{"formula": "PbSnS2(10-10) slab", "sg": "P-3m1", "case": "d_slab = 11.9 Å", "xc": "PET-OMat-S (machine-learned potential)", "remark": "doubtful: the cells may differ in a second way, such as a distortion that only some of them made, so their differences needn't come from the stated change", "E_surf [J/m^2]": 0.3}